hybrid DFT (HSE06) run on Hf3SiC2 in P6_3/mmc finished: computed E_g = 0.00 eV
hybrid DFT (HSE06) run on Er2Te5O13 in P-1 (remark: 4f levels left out) finished: computed E_g = 4.16 eV
hybrid DFT (HSE06) run on Na3MgIr2O6 in C2/m finished: computed E_g = 1.58 eV
r2SCAN+rVV10 run on Cs2PbSe2S in C2/m finished: computed E_g = 1.55 eV
hybrid DFT (HSE06) run on Bi(SO4)F in C2/m finished: computed E_g = 5.67 eV
hybrid DFT (HSE06) run on K3(CO3)2 in Pnnm finished: computed E_g = 0.00 eV
hybrid DFT (HSE06) run on Nb2Fe2BiSb in Pm finished: computed E_g = 1.30 eV
DFT (r2SCAN) run on Y3Sc4Se8 in C2/m finished: computed E_g = 0.00 eV